* otherwise clean Si (001)-2×1 surface with −1.5% in-plane lattice strain, reaction SiH3* → SiH2* + H* (decomposition of an adsorbed fragment; the group's H moves to a surface Si atom that is three or more bonds from its site, and its Si atom bonds to a surface Si atom that is two bonds from its site) at the two atoms of one dimer (Si-SiH3 and Si-H), slab model with a 2.29 nm² lateral cell: r²SCAN+rVV10 (remark: a bare dimer is flat rather than buckled in some state) ZPE(final state) − ZPE(initial state) 0.02 eV